Simulation summary

- BaTa2O6 in P-31m, +3% biaxial strain in the (11-20) plane: HSE06+BSE electron–hole binding energy of the lowest direct excitonic state 1.209 eV, lowest bright exciton energy 4.785 eV, 589 nm refractive index with excitonic contributions included 2.071
- zincblende CaO: RPA@r2SCAN ΔHf -2.95 eV atom⁻¹ [experiment: CaO (Fm-3m): formation enthalpy -635.09 kJ/mol]